Simulation summary

CdTi2C MAX phase, wavelength: 800, thickness: 10 | PBEsol, from the optical spectrum | free-carrier plasma frequency ωp 4.07 eV
Sn2In2Pd (space group P4bm), wavelength: 532, thickness: 10 | PBE, from the optical spectrum | free-carrier plasma frequency ωp 5.81 eV
GaKAs (space group P4/nmm) | r2SCAN, from the optical spectrum | free-carrier plasma frequency ωp 4.71 eV
Mo2Nb3 (space group I4/mmm) | r2SCAN, from the optical spectrum | free-carrier plasma frequency ωp 7.44 eV
1H-CaAlSi (space group P-6m2) | r2SCAN, from the optical spectrum | free-carrier plasma frequency ωp 4.34 eV
LiOsB (space group P4/nmm) | r2SCAN+rVV10, from the optical spectrum | free-carrier plasma frequency ωp 3.32 eV
AgTi2Si2N5 (space group P-3m1) | r2SCAN+rVV10, from the optical spectrum | free-carrier plasma frequency ωp 3.79 eV
PtSr2K2 (space group R-3m) | r2SCAN+rVV10, from the optical spectrum | free-carrier plasma frequency ωp 3.25 eV
Zn2NiLi6Si3 (space group Cc) | r2SCAN, from the optical spectrum | free-carrier plasma frequency ωp 4.69 eV
AlY2 (space group Pnma), wavelength: 633, thickness: 10 | PBEsol, from the optical spectrum | free-carrier plasma frequency ωp 2.29 eV
Rh2HfMg (space group Fm-3m) | r2SCAN, from the optical spectrum | free-carrier plasma frequency ωp 3.16 eV
Ga2YCaSi2 (space group P-6m2) | r2SCAN, from the optical spectrum | free-carrier plasma frequency ωp 3.91 eV
Ti2Rh (space group I4/mmm) | r2SCAN, from the optical spectrum | free-carrier plasma frequency ωp 3.99 eV
RhTiZr (space group I4mm) | r2SCAN+rVV10, from the optical spectrum | free-carrier plasma frequency ωp 3.70 eV
Ir2CaGe2 (space group I4/mmm) | r2SCAN+rVV10, from the optical spectrum | free-carrier plasma frequency ωp 4.38 eV
Re2MoTi (space group Fm-3m), wavelength: 633, thickness: 10 | PBE, from the optical spectrum | free-carrier plasma frequency ωp 4.02 eV
Mo2BaN4 (space group P6322), wavelength: 555, thickness: 200 | PBEsol, from the optical spectrum | free-carrier plasma frequency ωp 1.91 eV
Al2Cu4Pd (space group R-3m) | r2SCAN, from the optical spectrum | free-carrier plasma frequency ωp 8.35 eV
CaCu4P2 (space group R-3m) | r2SCAN+rVV10, from the optical spectrum | free-carrier plasma frequency ωp 3.24 eV
W2LiO6 (space group Immm) | r2SCAN, from the optical spectrum | free-carrier plasma frequency ωp 4.49 eV
Nb3GeC (space group Cmcm) | r2SCAN, from the optical spectrum | free-carrier plasma frequency ωp 3.51 eV
PtScGe (space group Pnma) | r2SCAN, from the optical spectrum | free-carrier plasma frequency ωp 3.99 eV
Al2NiMg (space group Cmcm) | r2SCAN, from the optical spectrum | free-carrier plasma frequency ωp 5.92 eV
Ir3RuB (space group P3m1), wavelength: 633, thickness: 10 | r2SCAN, from the optical spectrum | free-carrier plasma frequency ωp 6.94 eV
BeW2B (space group Amm2), wavelength: 633, thickness: 10 | r2SCAN, from the optical spectrum | free-carrier plasma frequency ωp 6.06 eV
PbZn17Sn2S17 (space group P3m1), wavelength: 555, thickness: 200 | r2SCAN, from the optical spectrum | free-carrier plasma frequency ωp 2.23 eV
BiCaI (space group P4/nmm) | r2SCAN, from the optical spectrum | free-carrier plasma frequency ωp 5.23 eV
AlTiMg6B4 (space group P-6m2) | r2SCAN, from the optical spectrum | free-carrier plasma frequency ωp 5.45 eV
NiY2Po6 (space group Amm2) | r2SCAN+rVV10, from the optical spectrum | free-carrier plasma frequency ωp 5.64 eV
Tl2BaSb (space group P4/mmm), wavelength: 633, thickness: 10 | PBEsol, from the optical spectrum | free-carrier plasma frequency ωp 4.44 eV
AlRh2Si (space group Fm-3m) | r2SCAN, from the optical spectrum | free-carrier plasma frequency ωp 5.39 eV
SrC6H (space group R3m) | r2SCAN+rVV10, from the optical spectrum | free-carrier plasma frequency ωp 4.66 eV